DFT results

| crystal | case | theory | remark | H(298 K) − ΣH(free reactants, 298 K) [kJ/mol] |
|---|---|---|---|---|
| pre-reactive complex for the protonolysis reaction TaBr<sub>2</sub>F<sub>3</sub> + HF → TaBrF<sub>4</sub> + HBr in the gas phase | singlet spin state | PW6B95-D3(BJ)//ωB97X-D3(BJ) | not checked against measurements | -31.2 |
| reactant complex of the gas-phase reaction MoH2Cp2 + Si(NH2)(OSiH3)3 → MoH(NH2)Cp2 + SiH(OSiH3)3 | singlet; second reactant: a molecular model of an amino group on oxide; surface modeled: silicon oxynitride | ωB97M-V//ωB97X-D3(BJ) | not checked against measurements | -40.9 |
| an intermediate of the gas-phase ligand exchange TaCp(CO)4 + AlCl3 → TaCl(CO)4 + AlCpCl2 | singlet, with both the old and the new bonds | PW6B95-D3(BJ)//ωB97X-D3(BJ) | not checked against measurements | 7.3 |
| pre-reactive complex for the protonolysis reaction MoO<sub>2</sub>I<sub>2</sub> + H<sub>2</sub>O<sub>2</sub> → MoO<sub>2</sub>(OOH)I + HI in the gas phase | singlet spin state | PW6B95-D3(BJ)//ωB97X-D3(BJ) | not checked against measurements | -31.5 |
| the product complex of the gas-phase silylation Mo(N(CH3)2)4 + Si2H6 → Mo(N(CH3)2)3(SiH3) + SiH3N(CH3)2 | singlet | PW6B95-D3(BJ)//ωB97X-D3(BJ) (ωB97X-V for some structures) | not checked against measurements | -2.3 |
| prereaction complex for gas-phase formation of NiHCl<sub>2</sub>I from NiCl<sub>2</sub> and HI by oxidative addition (OA) | on the triplet surface | ωB97M-V//ωB97X-D3(BJ) | not checked against measurements | -41.5 |
| intermediate of the gas-phase oxidative addition Rh(MeCp) + GeH4 → RhH(GeH3)(MeCp) | on the triplet surface, with both reactant-side and product-side bonds | ωB97M-V//ωB97X-D3(BJ) | not checked against measurements | -104.6 |
| the reactant complex of the gas-phase oxidative addition Rh(CH2CHCH2)(CO) + HF → RhH(CH2CHCH2)F(CO) | singlet | PBE0-D3(BJ)//ωB97X-D3(BJ) | not checked against measurements | -28.1 |